DFT results

r2SCAN meta-GGA run on Th5Pb4 in P6_3/mcm, #193, (0001)-oriented surface finished: surface energy = 1.08 J/m²
r2SCAN+rVV10 run on Cu2CdSnTeS3 in Cm, #8, (0 1 0)-oriented surface finished: surface energy = 0.65 J/m²
r2SCAN meta-GGA run on Ti3ON in Imm2, (011) surface finished: surface energy = 2.11 J/m²
r2SCAN+rVV10 run on HfTeO5 in C2/c, #15, (1 0 -2)-oriented surface finished: surface energy = 1.27 J/m²
r2SCAN+rVV10 run on Sc4As2O in I4/mmm, #139, (1 0 3)-oriented surface finished: surface energy = 1.28 J/m²
r2SCAN+rVV10 run on KGeP in P63mc, (21-30) surface finished: surface energy = 0.62 J/m²
r2SCAN meta-GGA run on Hf2Fe3Si in P6_3/mmc, #194, (11-23)-oriented surface finished: surface energy = 2.66 J/m²
r2SCAN meta-GGA run on Sc5Si4 in P4_12_12, #92, (1 1 2)-oriented surface finished: surface energy = 1.58 J/m²
r2SCAN meta-GGA run on FeNi5Al2 in Pbam, #55, (0 4 1)-oriented surface finished: surface energy = 2.08 J/m²
r2SCAN+D4 run on AgHgBr3 in C2/m, #12, (2 0 1)-oriented surface finished: surface energy = 0.19 J/m²
r2SCAN meta-GGA run on HfZr3BN3 in Pm-3m, #221, (1 0 0)-oriented surface finished: surface energy = 1.55 J/m²
r2SCAN+rVV10 run on LuCrB4 in Cmmm, #65, (0 1 0)-oriented surface, without spin polarization finished: surface energy = 3.23 J/m²
r2SCAN meta-GGA run on CaTe3 in P-42_1m, #113, (2 1 0)-oriented surface finished: surface energy = 0.18 J/m²
r2SCAN meta-GGA run on Sr2GaSbO6 in I4/m, #87, (1 0 3)-oriented surface (remark: may be polar) finished: surface energy = 1.39 J/m²
r2SCAN+rVV10 run on CaAgBi2 in P4/nmm, #129, (1 1 2)-oriented surface finished: surface energy = 0.68 J/m²
r2SCAN meta-GGA run on Cu15Al4Ge in P4/mmm, #123, (1 1 3)-oriented surface finished: surface energy = 1.54 J/m²
r2SCAN meta-GGA run on Co3Ge5Si in C2/m, #12, (0 1 0)-oriented surface finished: surface energy = 1.01 J/m²
DFT (PBEsol) run on inverse perovskite Ca3TlN, (1 0 0)-oriented surface finished: surface energy = 0.67 J/m²
r2SCAN meta-GGA run on theta-dinickel silicide in P6_3/mmc, #194, (11-20)-oriented surface, without spin polarization finished: surface energy = 1.83 J/m²
r2SCAN+rVV10 run on Sc6SiS4 in Cmcm, #63, (1 3 0)-oriented surface finished: surface energy = 1.01 J/m²
r2SCAN+rVV10 run on Cu2In2Te3S in C2, #5, (1 1 0)-oriented surface finished: surface energy = 0.50 J/m²
r2SCAN meta-GGA run on ordered ZnTe0.125Se0.875 in F-43m, #216, (3 3 1)-oriented surface finished: surface energy = 0.53 J/m²
r2SCAN meta-GGA run on tricobalt boride in Pnma, #62, (1 1 0)-oriented surface finished: surface energy = 2.54 J/m²
r2SCAN+rVV10 run on PdIn32As7P24 in Cm, #8, (0 1 0)-oriented surface finished: surface energy = 0.79 J/m²